According to a collision-limit estimate on ωB97M-V//PBE0-D3(BJ) with Lindemann falloff, the gas-phase reaction Al(MeCp)I2 → AlI2 + MeCp (remark: not checked against measurements) has a lg(k_upper / s⁻¹) at 300 °C, 100 Pa of N₂ of -10.0.
According to rev-vdW-DF2//r2SCAN+rVV10, H₂O₂ adsorbate on non-crystalline HfO₂ with an areal density of 6.7 OH groups per nm² (adsorbed without dissociation, 0.84/nm²) (remark: not checked against measurements; one small patch, and a learned potential made the glass) has a ΔE_ads (negative means binding) of -1.16 eV.